{"compound": "amorphous Ga-Zn oxide (Ga:Zn = 1:1)", "system": "O atom (bonded to 3 Ga; 2.77 Å from the defect) at an O vacancy holding two H (charge +2; as one H on metal and a hydroxyl; the missing O was bonded to 2 Ga and 1 Zn; nearest metals Ga at 1.9 Å, Ga at 1.9 Å, Ga at 3.5 Å, Zn at 3.8 Å and Ga at 3.8 Å)", "method": "DFT-r2SCAN", "remark": "not checked against measurements; a learned potential made the glass; includes a lasting rearrangement of the glass; without the cell's charged background, about 0.2 eV higher per unit of positive charge; with the core hole its sign may differ", "initial-state O 1s core-level binding energy shift relative to the O average in the defect-free film [eV]": 0.22, "O 1s binding energy shift in the initial-state approximation, relative to the same atom without the defect [eV]": 0.17}